When rock-salt tantalum mononitride is calculated with DFT (PBE), the DOS within ~0.2 eV of EF is 0.404 states/eV per atom and the mean carrier speed at the Fermi energy is 9.911 10⁵ m/s.
We ran r2SCAN meta-GGA on Ge2SiC [P3m1] (at 8 GPa) (remark: doubtful) and found that its DOS within ~0.2 eV of EF is 0.250 states/eV per atom.
We ran DFT (PBE) on In6GeS [P-6m2] (at 1.5 GPa) and found that its DOS within ~0.2 eV of EF is 0.417 states/eV per atom.
When the tantalum tungsten selenide TaWSe4 [P-6m2] (+1.5% strain along [11-20], no Poisson relaxation) is calculated with PBE+D3(BJ), the DOS within ~0.2 eV of EF is 0.419 states/eV per atom, the elastic strain energy is 2.266 meV per atom and the uniaxial tensile stress (negative in compression) is 2.551 GPa.
We ran r2SCAN meta-GGA on NiAl2 [Immm] (-2.4% biaxial strain in the (001) plane, other dimensions held) and found that its DOS within ~0.2 eV of EF is 0.249 states/eV per atom, its mean carrier speed at the Fermi energy is 7.515 10⁵ m/s, its elastic strain energy is 14.72 meV per atom and its mean in-plane stress σ∥ (positive = tensile) is -7.739 GPa.
When C15 ScIr2 (+1.6% biaxial strain in (110), no Poisson relaxation) is calculated with DFT (PBE), the DOS within ~0.2 eV of EF is 0.700 states/eV per atom, the elastic strain energy is 12.88 meV per atom and the mean in-plane stress σ∥ (positive = tensile) is 7.432 GPa.
We ran DFT-LDA on ScZn2 intermetallic [I4/mmm] and found that its DOS within ~0.2 eV of EF is 0.745 states/eV per atom and its mean carrier speed at the Fermi energy is 4.374 10⁵ m/s.
We ran DFT-LDA on ZrWSn2S4 [P-6m2] (+2.25% biaxial strain in the (0001) plane, other dimensions held) and found that its DOS within ~0.2 eV of EF is 0.348 states/eV per atom.